Calculated properties

Crystal; System; Method; Remark; Ionisation energy change ΔIE from the bare film (bulk band-edge reference, two-face average) [eV]
freestanding Hf0.5Zr0.5O2 membrane with (111) faces and 5 cation layers, derived from the polar oIII polymorph (Pca2_1); polar axis along c, alternating Hf and Zr planes, 4 H2O adsorbed per 45 Å² surface cell on each side; one-shot HSE06 on r2SCAN+rVV10 orbitals and geometries; "not checked against measurements; some molecules are loosely bound and turn easily; sensitive to the arrangement of H"; -1.43
freestanding HfO2 membrane with (111) faces and 5 cation layers, derived from the polar oIII polymorph (Pca2_1); polar along c, each face carrying 2 × 2 F in place of 2 O per 45 Å²; one-shot HSE06 on r2SCAN+rVV10 orbitals and geometries; "not checked against measurements; it may have no barrier to the lower form; only metastable"; 1.67
a free-standing (101) film of 8 cation layers cut from polar orthorhombic (Pca21) ZrO2; polar axis c, with 4 H2O taken up on each face and 1 × (H⁺ taken off on the positive face and H⁺ added on the negative face) per 37 Å² cell; one-shot HSE06 on r2SCAN+rVV10 orbitals and geometries; "not checked against measurements; some molecules are loosely bound and turn easily; sensitive to the arrangement of H"; -1.03